{"formula": "VMn₂ intermetallic", "sg": "I4/mmm, #139", "xc": "hybrid DFT (HSE06)", "bulk modulus B [GPa]": 261}
{"formula": "AgZr6Sn", "sg": "P-6m2", "xc": "PET-OMAD-S (machine-learned potential)", "bulk modulus B [GPa]": 101}
{"formula": "Ti3Pt3Ge2Si", "sg": "I-4m2", "xc": "PET-OMAD-S (machine-learned potential)", "enthalpy of formation [eV per atom]": -0.9}
{"formula": "MoRhP (molybdenum rhodium phosphide)", "sg": "P6̄2m, #189", "xc": "MACE-MPA-0 (machine-learned potential)", "bulk modulus B [GPa]": 302}
{"formula": "OsRbCsO₂F₄", "sg": "Cm, #8", "xc": "DD-r2SCANH", "computed energy band gap [eV]": 5.7}
{"formula": "Sc2ZnSnO6", "sg": "R3", "xc": "DFT (r2SCAN)", "static ε_r": 17}
{"formula": "Ba2AlBiO6", "sg": "Fm-3m", "xc": "revM06", "computed minimum vertical band gap [eV]": 3.300}
{"formula": "ordered In₀.₂₅Al₀.₇₅P₀.₇₅Sb₀.₂₅", "sg": "Pmm2, #25", "case": "biaxially strained by -3% in the (001) plane", "xc": "DFT (r2SCAN)", "strain energy per atom [meV/atom]": 16.07, "half-trace of the in-plane stress tensor (compression negative) [GPa]": -3.723}
{"formula": "ordered Ga₀.₇₅Al₀.₂₅N", "sg": "R3m, #160", "case": "uniaxially strained by +1.6% along [112̄0], zero transverse strain", "xc": "rev-vdW-DF2", "computed energy band gap [eV]": 2.0, "experiment": "Ga0.75Al0.25N (alloy, amorphous): optical gap = 4.1 eV (film, from transmission cutoff near 300 nm, UV-visible transmission)"}
{"formula": "Ga₅N₂PSbAs", "sg": "Cm, #8", "xc": "DFT (r2SCAN)", "bulk modulus B [GPa]": 86}
{"formula": "Hf₃Ru₂Ga intermetallic", "sg": "P4/mmm, #123", "xc": "OFR2", "density of states within about 0.4 eV of the Fermi energy [states/eV per atom]": 0.612}
{"formula": "ordered Mg₀.₆Zn₀.₄S₀.₈Te₀.₂", "sg": "P1, #1", "xc": "DFT (r2SCAN)", "avg. distance from Mg to its 4 NNs [Å]": 2.530}
{"formula": "Ni₂IrCoW₂Si₆", "sg": "Fmm2, #42", "xc": "SG4", "density of states within about 0.4 eV of the Fermi energy [states/eV per atom]": 0.607, "E_mix (ref. WCoNiSi₃ and WIrNiSi₃, both Pmm2) [meV/atom]": 1.439}
{"formula": "Li₂HfZn₂In intermetallic", "sg": "I4/mmm, #139", "xc": "DFT (r2SCAN)", "V/N [Å^3/atom]": 17}
{"formula": "Pd2AuZn3", "sg": "P4/mmm", "xc": "LAK", "density of states within about 0.2 eV of the Fermi energy [states/eV per atom]": 0.309}
{"formula": "AlCa₂AsO₆", "sg": "Fm3̄m, #225", "case": "lattice parameters set to Sr₂AlAsO₆ values", "xc": "DFT (r2SCAN)", "remark": "without LO-TO splitting", "highest phonon wavenumber at q = 0 (without LO–TO splitting) [1/cm]": 807}